Simulation summary

| Compound | Space group | Theory | Lowest optical phonon at the zone centre (negative if imaginary) [cm⁻¹] |
|---|---|---|---|
| Ru₂Sc₄Li | R3̄m | DFT (r2SCAN) | 93.14 |
| LaFeO₃ (lanthanum orthoferrite) | Pm3̄m | DFT (PBEsol) | 110.9 |
| KPb3 | R-3m | PET-OMAD-S (machine-learned potential) | -35.82 |
| InLa₆Se₈ | Fm3̄m | PET-OMat-S (machine-learned potential) | 41.76 |
| Au₂Cs₃I | P4/mmm | MACE-MPA-0+D3(BJ) (machine-learned potential) | 26.24 |
| CrNb₂B₆ | P6/mmm | DFT (PBEsol) | 173.3 |
| Sn₃AlLa₁₂ | P4/mmm | MACE-MPA-0 (machine-learned potential) | 33.23 |
| Zn₂Ru₂LaC | P4/mmm | DFT (PBEsol) | 115.6 |